Task: estimate the GGA-PBEsol result for the (11-20) surface of NbCu (P63/mmc) (6.0 Å film).
Answer: surface energy 2.18 J/m2

Task: estimate the DFT-LDA result for the neutral scandium self-interstitial (Sc_i) in scandium oxide (R-3c) (40-atom cell) (remark: doubtful).
Answer: net spin moment of the cell 0.000 μB and largest spin moment on one atom 0.000 μB

Task: estimate the GGA-PBE result for antimony replacing molybdenum (Sb_Mo) in MoTaS2Te2 (P-6m2) (1 in 4) (remark: doubtful: it includes the strain energy of another functional's geometry).
Answer: substitution energy 2.75 eV

Q: What does r2SCAN meta-GGA give for a neutral Se-on-Mo antisite (site 2 of 3) in WMo3Se8 (Pmm2) (24-atom cell, from the pure elements) (remark: doubtful: it includes the strain energy of another functional's geometry)?
A: The formation energy is 5.85 eV.

Task: estimate the GGA-PBEsol result for ordered Sc0.5In0.5N (R3m).
Answer: electron effective mass 0.20 m_e

Task: estimate the GGA-PBEsol result for a (100)-oriented ordered Ge0.5SiSn0.5C surface (Imm2) (7.8 Å film).
Answer: surface energy 1.72 J/m2

Q: What does PET-MAD-S 1.6 (machine-learned potential) give for the (11-20) surface of InAlPSb (P3m1) (6.4 Å film)?
A: The surface energy is 0.45 J/m2.

Task: estimate the SCAN result for a (11-20)-oriented ordered PbS0.5Se0.5 surface (R-3m) (10.8 Å film).
Answer: electron affinity 4.38 eV